DFT results

- wurtzite-structured Zn0.67Mg0.33O(0001) thin film with tungsten-terminated WN(0001) top and bottom electrodes shorted together, 8 cation planes thick, ordered alloy with zigzag chains of the rarer cation, NiAs-type WN strained to fit the film, single domain, at the interface that the polarization points away from: r2SCAN+rVV10 (remark: not checked against measurements; an interface reacted) areal density of O(film)–W(electrode) contacts 25.7 per nm², closest O(film)···W(electrode) contact 2.06 Å, mean contact distance d(O_film–W_electrode) 2.12 Å, areal density of Zn(film)–W(electrode) contacts 22.0 per nm², closest Zn(film)···W(electrode) contact 2.79 Å, mean contact distance d(Zn_film–W_electrode) 3.06 Å